{"compound": "Cu5Pd2Rh", "space_group": "I4/mmm", "method": "DFT (r2SCAN)", "unscreened plasma energy of free electrons [eV]": 4.34, "least unscreened plasma energy over polarisations [eV]": 4.23, "plasmonic quality −ε1/ε2 at 633 nm": 0.45, "sunlight absorbed by an opaque piece [%]": 34, "daylight through a 10 nm film [%]": 23, "width of hyperbolic range [eV]": 0.00}
{"compound": "Zn4Y", "space_group": "Cmcm", "method": "DFT (r2SCAN)", "unscreened plasma energy of free electrons [eV]": 4.94, "least unscreened plasma energy over polarisations [eV]": 4.70, "lowest plasmon [eV]": 13.03, "plasmonic quality −ε1/ε2 at 633 nm": 1.1, "sunlight absorbed by an opaque piece [%]": 33, "daylight through a 10 nm film [%]": 45}